Formula	Symmetry	System	Method	Remark	Result
Nb₄B₂SnSb	No. 187	-	GGA-PBEsol	-	electronic DOS in a window of about ±0.2 eV centered on the Fermi energy 0.335 states/eV per atom; G_VRH 96.28 GPa; Young's modulus (Voigt–Reuss–Hill average) 242.5 GPa; elastic stiffness c11 257.7 GPa; elastic stiffness c12 87.47 GPa; elastic stiffness c13 140.2 GPa
Y₂Ir₂In	No. 71	-3% biaxial strain in the (100) plane	HSE	-	calculated bandgap 0.00 eV
wolframite InTaO₄	-	+0.5% biaxial strain in the (001) plane	GGA-PBEsol	-	ΔE vs. the undeformed cell 0.534 meV atom⁻¹; average in-plane stress (tensile positive) 1.408 GPa
TaAu₅	No. 12	at 9 GPa	r²SCAN	-	V/N 16.8 A^3/atom
AgYSn₂	No. 123	on the lattice of MgYSn2	SCAN	doubtful	⟨vF⟩ 6.913 10⁵ m/s
YTi₂AlC	No. 123	-	LDA	-	V/N 16.4 A^3/atom
Tl₂GeS	No. 122	-	GGA-PBEsol	-	softest optical mode frequency at q = 0 (negative if unstable) 24.37 1/cm
HfZrNbTe₆	No. 156	+1.6% biaxial strain in the (0001) plane, other dimensions held	r²SCAN+rVV10	without LO-TO splitting	highest optical phonon frequency at Γ 229 1/cm
PdPtAgGa	I4/mmm	+2% biaxial strain in the (001) plane	HISS	-	electronic DOS in a window of about ±0.2 eV centered on the Fermi energy 0.215 states/eV per atom; ΔE vs. the undeformed cell 5.797 meV atom⁻¹; average in-plane stress (tensile positive) 3.179 GPa
BeZn₃S₄	No. 215	-	r²SCAN	-	V/N 18.2 A^3/atom
Hf₃ZrC₂N₂	No. 123	-	MS0	-	V/N 12.0 A^3/atom
SiSbSe₃	No. 148	-	LDA (VWN)	-	calculated smallest valence-to-conduction band gap at the same k-point 0.190 eV
Ga₄BAs₃Sb₂	No. 160	on the lattice of Al4BAs3Sb2	GGA-PBEsol	-	electronic DOS in a window of about ±0.2 eV centered on the Fermi energy 0.067 states/eV per atom
K2Ba2BiSb	P-4m2	1 + 1 superlattice	r²SCAN	-	calculated density 3.957 g cm⁻³; average nearest-neighbor distance ⟨dNN⟩ 3.587 Å; a 5.875 Å; lattice constant c 8.311 Å; average bond length from Sb to its 8 closest atoms 3.585 Å; average bond length from Bi to its 8 closest atoms 3.611 Å
Ta₆CN₅	No. 38	-	PET-MAD-S 1.6 (machine-learned potential)	-	bulk modulus K 272 GPa
Cs₂AlBr₅	No. 123	-	GGA-PBEsol	-	V/N 37.1 A^3/atom